Q: What does DFT-PBE give for antifluorite lithium telluride?
A: The mean electron effective mass is 0.36 electron masses.